First-principles data

## Mg3Ir3Cu2B (P-62m, hexagonal)
DFT-r2SCAN results
density of states at the Fermi level: 0.37 per eV per atom

## ZrTiAu2Ge4 (P4mm, tetragonal)
DFT-r2SCAN results
density of states at the Fermi level: 0.40 per eV per atom